When an O atom (bonded to 2 In and 1 Ga; 3.82 Å from the defect) at an O vacancy holding one H (charge -1; as H on metal; the missing O was bonded to 2 In and 2 Zn; nearest metals In at 1.5 Å, In at 2.1 Å, Zn at 2.5 Å, Zn at 2.6 Å and Ga at 3.9 Å) in reduced-density amorphous InGaZnO4 (ρ = 5.24 g cm⁻³) is calculated with HSE06 on r2SCAN geometries (remark: such values missed their lab check; a learned potential made the glass; metals trap two of the electrons, and in HSE06 such forms are almost never as stable as charge +1), the C_Q (e²qQ/h) of ¹⁷O is 4.99 MHz.